| formula | space group | system | expt. | theory | remark | result |
|---|---|---|---|---|---|---|
| ZrSSe | - | neutral S vacancy in a sheet, 36-atom cell | - | GGA-PBEsol | - | theoretical widest gap near the Fermi level 0.644 eV; theoretical gap between filled and empty levels 0.000 eV |
| Al2PAs | R3m | (11-20) surface, 17.7 Å film | - | GGA-PBEsol | - | electron affinity 4.58 eV |
| monoclinic Pb2TeO5 | C2/c, No. 15 | neutral V(O) (site 2 of 3), 32-atom supercell, referenced to the pure elements | - | GGA-PBE | doubtful: it includes the strain energy of another functional's geometry | formation energy 1.58 eV |
| monoclinic Ti2GeSi3 | C2, No. 5 | (100) face, 8.5 Å thick | - | GGA-PBE | - | mean distance to the nearest neighbour 2.555 Å; distance between the film's outermost nuclei 6.566 Å; shortest distance between two atoms 2.505 Å |
| orthorhombic ReMo2 | Fmmm, No. 69 | (100) face, 6.2 Å thick | - | GGA-PBEsol | - | surface energy 3.28 J/m² |
| trigonal MgCdSSe | P3m1, No. 156 | (11-20) face, 4.2 Å thick | - | HSE06@PBE | - | theoretical band gap 3.71 eV |
| CoPdNiSi6 | Imm2 | (100) surface, 3.8 Å film | - | GGA-PBEsol | - | theoretical band gap 0.00 eV |
| rhombohedral MgCaGe2Si2 | R3m, No. 160 | - | - | GGA-PBEsol | - | lattice constant a 3.842 Å; lattice constant c 29.52 Å |
| orthorhombic Ga8PtAg | C222, No. 21 | - | - | GGA-PBEsol | - | density of states within about 0.4 eV of the Fermi level 0.356 states/eV per atom |
| trigonal PdRb2C2 | P-3m1, No. 164 | (11-20) face, 8.0 Å thick | - | GGA-PBEsol | - | electron affinity 1.82 eV |
| orthorhombic Cd4SSeTe2 | Pmm2, No. 25 | - | - | r2SCAN+rVV10 | - | theoretical band gap 0.81 eV |
| orthorhombic Zn3Hg2S4Se | Imm2, No. 44 | - | - | Stillinger-Weber (force field) | - | shear modulus (Hill average) 22.84 GPa; Young's modulus (Hill average) 62.19 GPa; Poisson's ratio (Hill average) 0.361; longitudinal speed of sound in a polycrystal 4.201 km/s; transverse speed of sound in a polycrystal 1.956 km/s; elastic Debye temperature 232.7 K |
| tetragonal WSi2 | - | (001) face, 11.7 Å thick | WSi2 (I4/mmm): work function 4.7 eV (approximate mid-value of reported values) | GGA-PBEsol | - | work function 4.50 eV |
| orthorhombic PbSi3C2Ge2 | Cmm2, No. 35 | - | - | WC | - | density of states within about 0.4 eV of the Fermi level 0.289 states/eV per atom |
| hexagonal In2CO | P-6m2, No. 187 | (11-20) face, 5.8 Å thick | - | GGA-PBEsol | - | surface energy 0.92 J/m² |
| trigonal Zn2MgCd3O6 | P31m, No. 157 | (10-10) face, 15.2 Å thick | - | GGA-PBEsol | - | surface energy 0.72 J/m² |